Within DFT (r2SCAN), a Ga atom (bonded to 4 O; 3.49 Å from the defect) at interstitial H (charge -1; as a hydroxyl; nearest metals Zn at 2.6 Å, In at 2.6 Å, In at 2.7 Å, Ga at 3.0 Å and In at 3.4 Å) in a-InGaZnO4 model prepared by cooling at 270 K/ps (remark: such values missed their lab check; a learned potential made the glass; metals trap two of the electrons, and in HSE06 such forms are almost never as stable as charge +1) is found to have a quadrupole coupling C_Q of ⁷¹Ga of 19.8 MHz and a field-gradient asymmetry η of 0.56.
Within HSE06 on r2SCAN geometries, a Ga atom (with a share of the trapped electrons; neighbours O at 1.82, 1.89 and 1.89 Å; nearest metal In at 3.05 Å; 1.81 Å from the defect) at an O vacancy (charge 0; the missing O was bonded to 2 In and 1 Ga; nearest metals Ga at 1.8 Å, In at 2.1 Å, In at 2.6 Å, In at 3.1 Å and In at 3.2 Å) in amorphous oxide with a metal composition of In:Ga:Zn = 10:1:1 (remark: such values missed their lab check; a learned potential made the glass; it may ionize in a larger cell) is found to have a quadrupole coupling C_Q of ⁷¹Ga of -10.3 MHz and a field-gradient asymmetry η of 0.38.
A Ga atom (bonded to 4 O at 1.85 to 1.87 Å) in amorphous oxide with a metal composition of In:Ga:Zn = 1:2:1 (quenched, defect-free, sample ID 3) was studied in HSE06 on r2SCAN geometries (remark: such values missed their lab check; a learned potential made the glass; the sign means little, as η is near 1), where its quadrupole coupling C_Q of ⁷¹Ga equals 12.6 MHz.
A Ga atom (bonded to 4 O; 3.68 Å from the defect) at interstitial H (charge -1; as a hydroxyl; nearest metals Zn at 2.3 Å, Zn at 2.4 Å, In at 2.5 Å, Zn at 2.8 Å and Zn at 3.1 Å) in amorphous oxide with a metal composition of In:Ga:Zn = 1:1:2 was studied in LAK on r2SCAN geometries (remark: such values missed their lab check; a learned potential made the glass; metals trap two of the electrons, and in HSE06 such forms are almost never as stable as charge +1), where its quadrupole coupling C_Q of ⁷¹Ga equals 18.4 MHz.
Within LAK on r2SCAN geometries, a Ga atom (bonded to 4 O; 2.37 Å from the defect) at an O vacancy holding two H (charge +2; as one H on metal and a hydroxyl; the missing O was bonded to 2 In, 1 Ga and 1 Zn; nearest metals In at 1.6 Å, Ga at 2.4 Å, In at 2.5 Å, Zn at 2.8 Å and In at 3.7 Å) in amorphous oxide with a metal composition of In:Ga:Zn = 4:1:1 (remark: such values missed their lab check; a learned potential made the glass) is found to have a quadrupole coupling C_Q of ⁷¹Ga of 13.8 MHz.
A Ga atom (bonded to 4 O at 1.81 to 1.85 Å) in amorphous oxide with a metal composition of In:Ga:Zn = 1:3:2 (quenched, defect-free, sample ID 7) was studied in DFT (r2SCAN) (remark: such values missed their lab check; a learned potential made the glass; the sign means little, as η is near 1), where its quadrupole coupling C_Q of ⁷¹Ga equals -8.0 MHz and its field-gradient asymmetry η equals 0.92.
A Ga atom (bonded to 4 O at 1.79 to 1.89 Å) in amorphous oxide with a metal composition of In:Ga:Zn = 1:3:6 (quenched, defect-free, sample ID 1) was studied in HSE06 on r2SCAN geometries (remark: such values missed their lab check; a learned potential made the glass), where its quadrupole coupling C_Q of ⁷¹Ga equals 16.9 MHz.
Within DFT (r2SCAN), a Ga atom (bonded to 4 O at 1.81 to 1.89 Å) in amorphous oxide with a metal composition of In:Ga:Zn = 2:1:2 (quenched, defect-free, sample ID 4) (remark: such values missed their lab check; a learned potential made the glass) is found to have a quadrupole coupling C_Q of ⁷¹Ga of -7.9 MHz and a field-gradient asymmetry η of 0.58.
Within LAK on r2SCAN geometries, a Ga atom (bonded to 5 O at 1.86 to 2.13 Å) in amorphous oxide with a metal composition of In:Ga:Zn = 4:2:3 (quenched, defect-free, sample ID 6) (remark: such values missed their lab check; a learned potential made the glass) is found to have a quadrupole coupling C_Q of ⁷¹Ga of -18.7 MHz.
Within DFT (r2SCAN), a Ga atom (bonded to 5 O; 3.44 Å from the defect) at interstitial H (charge +1; as a hydroxyl; nearest metals Ga at 2.5 Å, Ga at 2.6 Å, Ga at 2.6 Å, Ga at 3.2 Å and Ga at 3.3 Å) in amorphous-phase Ga2O3 (remark: such values missed their lab check; a learned potential made the glass) is found to have a quadrupole coupling C_Q of ⁷¹Ga of -20.6 MHz and a field-gradient asymmetry η of 0.75.
A Ga atom (bonded to 4 O; 2.33 Å from the defect) at interstitial H (charge -1; as a hydroxyl; nearest metals Ga at 2.3 Å, Zn at 2.5 Å, In at 2.7 Å, In at 2.8 Å and Zn at 2.8 Å) in amorphous In-Ga-Zn oxide (In:Ga:Zn = 2:1:1) was studied in LAK on r2SCAN geometries (remark: such values missed their lab check; a learned potential made the glass; it may ionize in a larger cell; metals trap two of the electrons, and in HSE06 such forms are almost never as stable as charge +1; includes a lasting rearrangement of the glass), where its quadrupole coupling C_Q of ⁷¹Ga equals 22.8 MHz.
A Ga atom (bonded to 4 O at 1.83 to 1.89 Å) in amorphous In-Ga-Zn oxide (In:Ga:Zn = 2:2:1) (defect-free, quenched sample 1) was studied in LAK on r2SCAN geometries (remark: such values missed their lab check; a learned potential made the glass), where its quadrupole coupling C_Q of ⁷¹Ga equals -7.5 MHz.
A Ga atom (bonded to 4 O; to 5 O without the defect; 2.53 Å from the defect) at an O vacancy (charge 0; the missing O was bonded to 2 In and 2 Ga; nearest metals In at 2.0 Å, In at 2.0 Å, Ga at 2.1 Å, Ga at 2.5 Å and Ga at 3.1 Å) in amorphous In-Ga oxide (In:Ga = 1:5) was studied in HSE06 on r2SCAN geometries (remark: such values missed their lab check; a learned potential made the glass), where its quadrupole coupling C_Q of ⁷¹Ga equals 25.6 MHz.
A Ga atom (bonded to 5 O; 3.84 Å from the defect) at an O vacancy (charge 0; the missing O was bonded to 1 In and 2 Ga; nearest metals Ga at 1.6 Å, Ga at 1.7 Å, In at 2.2 Å, In at 3.3 Å and Ga at 3.5 Å) in amorphous In-Ga oxide (In:Ga = 1:2) was studied in DFT (r2SCAN) (remark: such values missed their lab check; a learned potential made the glass), where its quadrupole coupling C_Q of ⁷¹Ga equals 18.4 MHz and its field-gradient asymmetry η equals 0.48.
Within DFT (r2SCAN), a Ga atom (bonded to 4 O; 3.43 Å from the defect) at an O vacancy holding one H (charge +1; as H on metal; the missing O was bonded to 1 In, 2 Ga and 1 Zn; nearest metals Ga at 2.0 Å, Ga at 2.2 Å, Zn at 2.2 Å, In at 2.6 Å and Ga at 2.9 Å) in amorphous oxide with a metal composition of In:Ga:Zn = 2:3:1 (remark: such values missed their lab check; a learned potential made the glass; includes a lasting rearrangement of the glass; the sign means little, as η is near 1) is found to have a quadrupole coupling C_Q of ⁷¹Ga of 12.1 MHz and a field-gradient asymmetry η of 0.99.
A Ga atom (bonded to 5 O; 3.97 Å from the defect) at an O vacancy (charge 0; the missing O was bonded to 1 In and 2 Ga; nearest metals Ga at 1.7 Å, Ga at 1.7 Å, In at 2.5 Å, In at 2.9 Å and Ga at 3.2 Å) in a-In-Ga-O (cation ratio In:Ga = 1:1) was studied in LAK on r2SCAN geometries (remark: such values missed their lab check; a learned potential made the glass), where its quadrupole coupling C_Q of ⁷¹Ga equals -22.7 MHz.